DFT results

r²SCAN gives an Ag_{Cu} center in MgMnCu2S4 (space group I-42m) (1 in 8) a density of states within about 0.4 eV of the Fermi level of 0.428 states/eV per atom, a spin polarisation near the Fermi level of 76.14 %, a net spin moment of the cell of 12 μB and a largest spin moment on one atom of 3.738 μB.

v2-sregTM predicts that NiAl3 (space group Pnma) has a density of states within about 0.4 eV of the Fermi level of 0.286 states/eV per atom.

r2SCAN+SOC gives a B_{C} center in Zr4SiC2 (space group Cmcm) (1 in 8) a density of states within about 0.4 eV of the Fermi level of 0.469 states/eV per atom.

HSE predicts that a neutral Nb vacancy (site 2 of 3) in Nb5C2 (space group P-1) (28-atom cell) has a density of states within about 0.4 eV of the Fermi level of 0.482 states/eV per atom.